## Bi(01-12) [R-3m] contact on RuSi(100) [P2_13]
r2SCAN+rVV10 with HSE06 band edges results
remark: this method failed a lab check: a barrier's change between two metals on one substrate
electron barrier height: 0.416 eV
hole barrier height: 0.280 eV

## Rh(001)/SiO2(0001) (quartz type) interface
r2SCAN+rVV10 with HSE06 band edges results
electron barrier height: 2.87 eV

## Mo3B2(100) [P4/mbm] contact on TlBr(110) [Pm-3m]
r2SCAN+rVV10 with HSE06 band edges results
remark: this method failed a lab check: a barrier's change between two metals on one substrate
electron barrier height: -0.103 eV
hole barrier height: 1.95 eV

## Mo(111) [Im-3m] contact on Ba4Sb2O(001) [I4/mmm]
r2SCAN+rVV10 with HSE06 band edges results
remark: this method failed a lab check: a barrier's change between two metals on one substrate
electron barrier height: 0.0155 eV
hole barrier height: 0.940 eV

## TiSi/Ga2AsP(001) stack
r2SCAN with HSE06 band edges results
remark: this method failed a lab check: a barrier's change between two contacts on one III–V crystal; this method failed a lab check: a barrier's change between two nitrides or other such compounds on Si or Ge
electron barrier height: 0.935 eV
hole barrier height: 0.872 eV

## Ni(111) on MgTiO3(0001) (ilmenite structure)
r2SCAN+rVV10 with HSE06 band edges results
electron barrier height: 2.11 eV

## Zr2InN(10-10) [P6_3/mmc] contact on AlGaN2(010) [Pmc2_1] [wurtzite (10-10)]
r2SCAN+rVV10 with HSE06 band edges results
remark: this method failed a lab check: a barrier's change between two metals on one substrate
electron barrier height: 1.86 eV
hole barrier height: 2.53 eV

## Ru(10-10) [P6_3/mmc] contact on K2MgH4(001) [I4/mmm]
r2SCAN+rVV10 with HSE06 band edges results
remark: this method failed a lab check: a barrier's change between two metals on one substrate
electron barrier height: 1.03 eV
hole barrier height: 3.57 eV